optB88-vdW//rev-vdW-DF2 gives the reaction CH2C(O)CHCHCH* → CH2C(O)CHCCH* + H* on Mo(110) (remark: not checked against measurements) a ΔE_r (each adsorbed species calculated separately) of -0.42 eV.
ωB97M-V//r2SCAN+rVV10 gives the reaction Mo(PhEt)(PhEt·H)* + H2 → Mo(PhEt·H)(H2)* + PhEt (with the co-reactant's H-H bond parted) on amorphous SiO2 with 4.1 OH per nm², carrying the product of O-H* + Mo(PhEt)2 → O-Mo(PhEt)(PhEt·H)* (A = 1.45 nm² per cell) (remark: not checked against measurements; a structure isn't fully relaxed; one patch of a glass that a learned potential made; the precursor's own reaction is doubtful; the slab has a lower form) an E(separated products) − E(separated reactants) of 2.35 eV.
rev-vdW-DF2//r2SCAN+rVV10 predicts that the reaction SiHCl2* → SiCl2* + H* (decomposition of an adsorbed fragment; the group's H moves to a surface Ge atom that is two bonds from its site, and its Si atom bonds to a surface Ge atom that is three or more bonds from its site) at the two atoms of one dimer (Ge-SiHCl2 and Ge-H) on otherwise clean silicon (001)-(2×1) surface whose top atomic layer is germanium (A = 2.36 nm² per surface cell) (remark: not checked against measurements; a bare dimer is flat rather than buckled in some state) has a reaction energy, E(products) − E(reactants) of 1.48 eV and a reaction energy to the product at the most stable site found of -0.23 eV.
ωB97M-V//r2SCAN+rVV10 gives the reaction OH* + AcOH → OAc* + H2O (AcOH = acetic acid) on a-WO₃ with 4.1 OH/nm² (W native oxide model) (A = 1.46 nm² per cell) (remark: not checked against measurements; one patch of a glass that a learned potential made) an E(separated products) − E(separated reactants) of -0.18 eV.
r2SCAN+rVV10//rev-vdW-DF2 predicts that the reaction Ti(CH3CH(CH3)O)2* → Ti(CH3CH(CH3)O)* + CH3CH(CH3)O* on N/Ti-terminated TiN(100) (remark: this method puts whole depositions too far uphill) has a ΔE_r (each adsorbed species calculated separately) of 1.73 eV.
r2SCAN+rVV10 gives the reaction Hf(MeCp)2Me(OMe) → Hf(MeCp)2(OMe)* + Me* (Hf(MeCp)2Me(OMe) = methoxo(methyl)bis(methylcyclopentadienyl)hafnium) at a full inhibitor layer of bis(dimethylamino)dimethylsilane (bound by SiMe2(NMe2)2 → SiC6H17N2* + ½ H2; 1.9 per nm²) on clean Ru(0001) surface (A = 1.57 nm² per cell) (remark: not checked against measurements; a product has no bond to the surface, and might desorb; the inhibitors move aside, over an unknown barrier) a ΔE_rxn (separated reactants → adsorbed products) of 0.21 eV.
rev-vdW-DF2 predicts that the reaction Rh(CH2CHCH2)(CO)2* → Rh(CH2CHCH)(CO)2* + H* on Rh(111) (remark: this method puts whole depositions too far uphill) has a ΔE_r (each adsorbed species calculated separately) of -0.18 eV.
rev-vdW-DF2//r2SCAN+rVV10 gives the reaction AlHMe2 → AlMe2* + H* (dissociative adsorption) on Ir(111) clean surface (A = 1.02 nm² per surface cell) (remark: not checked against measurements) an energy of reaction from isolated reactants to product, at the best site identified of -3.10 eV.
optB88-vdW//r2SCAN+rVV10 predicts that the reaction [C2H2N3]* + MoCl5 → Cl* + [C2H2N3]MoCl4 at a full inhibitor layer of 1,2,4-triazole (bound by triazole + NH2* → C2H2N3* + NH3; 3.4 per nm²) on amorphous Si3N4 with 4.3 NH2 and 4.3 NH per nm² (1.16 nm² cell) (remark: not checked against measurements; its edge-sharing tetrahedra may be unusually reactive; one patch of a glass that a learned potential made; the slab has a lower form) has a ΔE_rxn (separated reactants → adsorbed products) of -0.63 eV and an E(separated products) − E(separated reactants) of 0.34 eV.
optB88-vdW//rev-vdW-DF2 gives the reaction TiCl4* + SiH3* → TiCl3* + SiH3Cl* on Si-terminated C49-TiSi2(021) (axes a < c < b) (remark: this method puts whole depositions too far uphill; the surface itself rearranges) a ΔE_r (each adsorbed species calculated separately) of -0.05 eV.
r2SCAN+rVV10 gives the reaction O-H* + RuCpEt(CO)2 → O-RuEt(CO)2* + CpH (RuCpEt(CO)2 = dicarbonyl(cyclopentadienyl)(ethyl)ruthenium) on amorphous Al2O3 with 7.2 OH per nm² (1.11 nm² cell) (remark: not checked against measurements; one patch of a glass that a learned potential made; the slab has a lower form) a ΔE_rxn (separated reactants → adsorbed products) of -0.44 eV, an E(separated products) − E(separated reactants) of -0.25 eV and an energy cost of desorbing the volatile by-product of 0.18 eV.
RPBE//rev-vdW-DF2 predicts that *SiH₂OCH(CH₂N(CH₃)₂)(CH₃) → *SiHOCH(CH₂N(CH₃)₂)(CH₃) + *H over Cu(111) (remark: not checked against measurements) has a ΔE_r (each adsorbed species calculated separately) of -0.07 eV.